{"formula": "B2 IrAl", "sg": "Pm-3m", "case": "(211) surface", "xc": "r²SCAN", "surface energy σ [J m-2]": 2.34}
{"formula": "Nb3 O9 Sc1", "sg": "C2/c, No. 15", "xc": "PBE0", "volume per atom [Å^3/atom]": 18.8}
{"formula": "Pd2 Pt1 (10-10)", "sg": "P-3m1, No. 164", "xc": "r²SCAN", "work function Φ [eV]": 5.10}
{"formula": "Ag7 Cd16 Ga8 S32 Tl1", "sg": "Cm, No. 8", "xc": "r²SCANh", "ΔEf [eV per atom]": -0.75}
{"formula": "Ge1 Mn1 Rh1", "sg": "Ima2, No. 46", "xc": "r²SCAN", "transport spin polarization (negative if minority spins dominate) [%]": 26, "smallest principal plasma frequency [eV]": 2.09, "highest Drude plasma frequency along any direction [eV]": 3.22, "ρλ product [10⁻¹⁶ Ω m²]": 26.8, "resistivity–mean free path product along the most favorable axis [10⁻¹⁶ Ω m²]": 16.6, "resistivity–mean free path product along the least favorable axis [10⁻¹⁶ Ω m²]": 46.7}
{"formula": "1T-HfS2", "sg": "P-3m1", "case": "orbitals: Hf S", "xc": "r²SCAN+D3", "exfoliation energy (E_exf) [meV/Å²]": 20.5, "monolayer VBM Hf(s) fraction [%]": 0.00, "proportion of hafnium d states at the valence-band edge of an isolated monolayer [%]": 0.00, "monolayer VBM S(s) fraction [%]": 0.00, "monolayer VBM S(p) fraction [%]": 98, "proportion of hafnium s states at the bottom of the conduction band of a free-standing single layer [%]": 3}
{"formula": "B2 Ba1 O6 Zr1", "sg": "R-3c, No. 167", "xc": "HSE06", "calculated band-gap energy [eV]": 6.03}
{"formula": "Au1 Hf1 Rh2", "sg": "P4/mmm, No. 123", "xc": "r²SCAN", "volume per atom [Å^3/atom]": 15.7}
{"formula": "Ge2 Pt1 Y3 (001)", "sg": "Pnma, No. 62", "xc": "r²SCAN", "work function Φ [eV]": 3.46}
{"formula": "In1 Sc2 Se4", "sg": "Cmcm, No. 63", "xc": "r²SCAN+rVV10", "total magnetic moment per atom [μ_B/atom]": 0.00}
{"formula": "Cu7 Nb6", "sg": "R-3m, No. 166", "xc": "r²SCAN", "ΔEf [eV per atom]": 0.02}
{"formula": "Nb3Mo3AlSn", "sg": "R3", "case": "(10-11) surface", "xc": "the study of adsorption in HSE06 (starting from r²SCAN's structures)", "hydrogen adsorption energy calculated with the HSE06 hybrid functional [eV]": -1.12, "nitrogen adsorption energy calculated with the HSE06 hybrid functional [eV]": -2.34, "E_ads(H) − E_ads(N) (HSE06) [eV]": 1.22}